Computed values

[ωB97M-V//ωB97X-D3(BJ)] reactant complex of the gas-phase reaction Ru(cyclo[CHCHCHCHN])(EtCp) + Si(OH)4 → Ru(OSi(OH)3)(EtCp) + cyclo[CHCHCHCHNH], singlet; second reactant: a molecular model of a silanol, in a model with no Si-H; surface modeled: silica (remark: not checked against measurements): enthalpy at 298 K relative to the separated reactants = -48.2 kJ/mol
[PW6B95-D3(BJ)//ωB97X-D3(BJ)] gas-phase adduct of MoO2Cl2 with H2O2 preceding protonolysis to MoO2(OOH)Cl and HCl, in the singlet electronic state (remark: not checked against measurements): enthalpy at 298 K relative to the separated reactants = -32.7 kJ/mol
[PBE0-D3(BJ)//ωB97X-D3(BJ)] reactant complex (RC) for the ligand-exchange reaction Si(CH3)4 + AlCl3 → SiCl(CH3)3 + Al(CH3)Cl2 in the gas phase, in the singlet electronic state (remark: not checked against measurements): enthalpy at 298 K relative to the separated reactants = -40.5 kJ/mol
[PW6B95-D3(BJ)//ωB97X-D3(BJ)] intermediate of the gas-phase protolysis Ru(EtCp)(dmpd) + HCl → Ru(EtCp)Cl + Hdmpd, singlet, whose only reacting bonds are the old Ru-C and the new H-C; Hdmpd: 2,4-dimethyl-1,3-pentadiene, dmpd: 2,4-dimethylpentadienyl (remark: not checked against measurements): enthalpy at 298 K relative to the separated reactants = 26.4 kJ/mol